Simulation summary

Within PET-OMAD-S (machine-learned potential), In2AlNAs2 (Cm, no. 8) is found to have a formation energy of -0.24 eV/atom.
Within optPBE-vdW, Ba2AgO2I (R-3m) is found to have a formation energy of -2.12 eV/atom.
Within PBEsol, BaSr2Al4O9 (R-3m, no. 166) is found to have a formation energy of -2.94 eV/atom.
Within MACE-MPA-0 (machine-learned potential), NbV3C4 (Pmmm, no. 47) is found to have a formation energy of -0.43 eV/atom.